Computed values

formula; system; theory; peak restoring force on the SiF group [eV/Å]; SiF height relative to its initial position at maximum force [Å]; off-normal angle of the SiF trajectory as it gets clear of the surface [degrees]; E∥ of SiF as it clears the surface [eV]; internal kinetic energy E_kin,int of SiF on clearing the surface [eV]; slab kinetic energy as SiF clears the surface [eV]
H-passivated Si(111) (one H per top-layer Si) after substitution of F for H at 2.6 nm⁻²; recoil ejection of SiF from the surface, one run with SiF recoiling as a unit at an initial 7.678 eV along the outward normal, bound to the surface by 3 Si–Si bonds, its Si starting 1.62 Å below the uppermost atom, 1.15 nm² supercell at 0 K; r²SCAN molecular dynamics; 4.92; 1.12; 1; 0.00; 0.04; 1.09